DFT (r2SCAN) run on L21 Fe2TaAl finished: E_above_hull = 0.0 meV/atom, cohesive energy Ec = 5.51 eV/atom, density = 10.52 g/cc, spin-orbit-corrected formation energy per atom = -0.293 eV/atom
r2SCAN+rVV10 run on thallium silver rhenium chloride TlAgReCl6 [P-31c] finished: E_above_hull = 65 meV/atom, cohesive energy Ec = 3.30 eV/atom, density = 4.66 g/cc, spin-orbit-corrected formation energy per atom = -0.899 eV/atom